Simulation summary

[DFT (PBE)] BaCd₂P₂ (P-3m1, trigonal), +0.8% biaxial strain in the (0001) plane (remark: doubtful): mean electron effective mass = 0.14 electron masses
[WC] Cu₂GaAlO₄ (P-3m1, trigonal): mean electron effective mass = 0.50 electron masses
[DFT-LDA] smithsonite (ZnCO3) (R-3c): mean electron effective mass = 0.68 electron masses
[DFT (PBE)] Sc3In2N5 (R-3m): mean electron effective mass = 0.63 electron masses
[DFT (PBEsol)] InGaAlN₃ (P3m1, trigonal), +3.6% uniaxial strain along [11-20], other dimensions held: mean electron effective mass = 0.13 electron masses
[DFT-LDA] SnBiInTe₄, atomically thin sheet, -0.75% biaxial strain in its plane (remark: doubtful: the gap is so narrow that the bands may be inverted): mean electron effective mass = 0.24 electron masses
[DFT (PBE)] Mg₃CdZn₂O₆ (Pm, monoclinic): mean electron effective mass = 0.23 electron masses
[DFT (PBE)] Y₄HfZrO₁₀ (Amm2, orthorhombic): mean electron effective mass = 0.53 electron masses
[GFN1-xTB (tight binding)] WMoS₂Se₂ (P3m1, trigonal), +0.75% biaxial strain in the (0001) plane: mean electron effective mass = 0.91 electron masses
[MS2] Hf₃Si₃N₈ (P31c, trigonal), on the lattice of Ge3Si3N8: mean electron effective mass = 1.12 electron masses
[r2SCAN meta-GGA] SnMgO2 (P4mm): mean electron effective mass = 0.50 electron masses
[r2SCAN meta-GGA] CdZnSSe (Pmm2, orthorhombic), +3.6% uniaxial strain along [010]: mean electron effective mass = 0.14 electron masses
[DFT-LDA] Cd₂ZnS₂Se (P3m1, trigonal), +0.75% biaxial strain in the (0001) plane: mean electron effective mass = 0.08 electron masses
[PW91] Li16Sb2N8O (R-3): mean electron effective mass = 0.43 electron masses
[DFT (PBEsol)] Zn4GeSiO8 (I-4), +1.2% shear strain between [001] and [100]: mean electron effective mass = 0.29 electron masses
[DFT (PBE)] GeSi₂O₆ (C222, orthorhombic), at 6 GPa: mean electron effective mass = 0.56 electron masses
[PBEsol+U] ZnSb₂TiS₆ (R3, rhombohedral) (remark: doubtful): mean electron effective mass = 1.47 electron masses
[DFT (PBEsol)] magnesium metasilicate (C2/m, monoclinic), +4.5% biaxial strain in the (001) plane, other dimensions held: mean electron effective mass = 0.42 electron masses
[r2SCAN+D3(BJ)] In₅PAs₄ (R3m, rhombohedral) (remark: doubtful: the gap is so narrow that the bands may be inverted): mean electron effective mass = 0.02 electron masses
[LAK] TiSnS4 (Imma): mean electron effective mass = 0.30 electron masses
[DFT (PBE)] GaAlO₃ (C2/m, monoclinic), on the lattice of InAlO3: mean electron effective mass = 0.23 electron masses
[DFT (PBEsol)] W₃MoO₁₂ (I4mm, tetragonal), at 6 GPa (remark: doubtful): mean electron effective mass = 0.22 electron masses
[DFT (PBEsol)] Rb4PtNiH4 (P4/mmm), on the lattice of K4PtNiH4 (remark: doubtful: the gap is so narrow that the bands may be inverted): mean electron effective mass = 0.27 electron masses
[DFT (PBE)] Sr₂CaMoO₆ (Fm-3m, cubic), at 1.5 GPa: mean electron effective mass = 0.87 electron masses
[r2SCAN+rVV10] InAl2N3 (Cmc21), -1.5% uniaxial strain along [001]: mean electron effective mass = 0.26 electron masses
[r2SCAN meta-GGA] InSbSe2Te (R3m): mean electron effective mass = 0.21 electron masses
[PBE+D3] ZnPb₃O₄ (P4mm, tetragonal), +1% uniaxial strain along [100] (remark: doubtful): mean electron effective mass = 0.46 electron masses
[GLLB-SC] SnSi5C6 (Cm): mean electron effective mass = 0.31 electron masses
[r2SCAN meta-GGA] Zr3SiO8 (P2/m), at 10 GPa: mean electron effective mass = 0.73 electron masses
[revPBE] Mg₂Cd₄SeTe₅ (Pmm2, orthorhombic): mean electron effective mass = 0.12 electron masses
[DFT (PBE)] In3GaTe2Se2, sheet: mean electron effective mass = 0.19 electron masses
[DFT (PBE)] plumbous chloride, atomically thin sheet: mean electron effective mass = 0.43 electron masses